{"compound": "Hf2ZrCoCu2Al3", "space_group": "Amm2", "method": "r2SCAN", "bulk modulus B0 [GPa]": 144}
{"compound": "Y₃RuAl₃Sn₂", "space_group": "P-62m, hexagonal", "method": "r2SCAN", "bulk modulus B0 [GPa]": 83}
{"compound": "CaIn₂SnO₆", "space_group": "R3, rhombohedral", "method": "r2SCAN", "bulk modulus B0 [GPa]": 158}
{"compound": "Ca₅MgCu₂", "space_group": "Immm, orthorhombic", "method": "r2SCAN", "bulk modulus B0 [GPa]": 25}